First-principles data

AuEuIn [Pnma] by r²SCAN => N(EF) including spin-orbit coupling 0.88 per eV per atom
BaPtIn3 [I4mm] by r²SCAN => N(EF) including spin-orbit coupling 0.49 per eV per atom
Hf5N6Ti [C2/m] by r²SCAN => N(EF) including spin-orbit coupling 0.32 per eV per atom, SOC-corrected cohesive energy 7.17 eV per atom
InSnZr6 [P-6m2] by r²SCAN => N(EF) including spin-orbit coupling 0.55 per eV per atom
IrTm3 [Pnma] by r²SCAN => N(EF) including spin-orbit coupling 0.67 per eV per atom
P3Se8Ta2 [Pbam] by r2SCAN+rVV10 => N(EF) including spin-orbit coupling 0.29 per eV per atom
NiPd2Pt [P4/mmm] by r²SCAN => N(EF) including spin-orbit coupling 0.88 per eV per atom
F3Ir2O2 [C2/c] by r²SCAN => N(EF) including spin-orbit coupling 0.48 per eV per atom, SOC-corrected cohesive energy 4.34 eV per atom
Ta6NbRh [Amm2] by r²SCAN => N(EF) including spin-orbit coupling 0.72 per eV per atom, SOC-corrected cohesive energy 7.28 eV per atom
Mg2Rh3Sn [Cmmm] by r²SCAN => N(EF) including spin-orbit coupling 0.26 per eV per atom
HfTi8 [I4/mmm] by r²SCAN => N(EF) including spin-orbit coupling 1.53 per eV per atom, SOC-corrected cohesive energy 4.70 eV per atom
AuI6Rb2 [P-1] by r2SCAN+rVV10 => N(EF) including spin-orbit coupling 0.17 per eV per atom
InN2SbTi4 [P-6m2] by r²SCAN => N(EF) including spin-orbit coupling 0.77 per eV per atom
In5Mg8Sn [I-4] by r²SCAN => N(EF) including spin-orbit coupling 0.38 per eV per atom
Ni3Sn5Y2 [Cmc21] by r²SCAN => N(EF) including spin-orbit coupling 0.37 per eV per atom
AsSbSe2Y4 [P2/m] by r2SCAN+rVV10 => N(EF) including spin-orbit coupling 0.36 per eV per atom